Simulation summary

Crystal; Space group; System; Theory; Remark; Result
CdCo₈Si₆Zn; #146; -; TM; -; total magnetic moment per atom 0.26 μB per atom
SSc₄Te₅; #2; -; DFT (r2SCAN); -; "length of lattice vector a 4.013 angstrom; b-axis lattice constant 8.190 angstrom; c lattice constant 9.032 angstrom"
BiI₆InRb₂; #146; -; DFT (r2SCAN); -; electron effective mass 0.26 m₀
platinum monosulfide; #84; Ca substituting for Pt (CaPt) (site 1 of 3), 1 in every 16 substituted; DFT (r2SCAN); -; substitution energy E_sub -1.88 eV
AlGa₃SeTe₅ (0 1 0); #8; 8.3 Å thick film; HISS; -; IP 6.15 eV
In5NAs3Sb; R3m; Si substituting for Sb, 1 in 4; DFT (PBEsol); -; substitution energy E_sub 0.52 eV
F₆Mg₂Sr (11-20); #162; 10.5 Å thick film; GAM; doubtful: it includes the strain energy of another functional's geometry; surface energy γ 0.67 J/m^2
PtS₆SnZr; #8; -; hybrid DFT (HSE06); -; computed energy gap 1.95 eV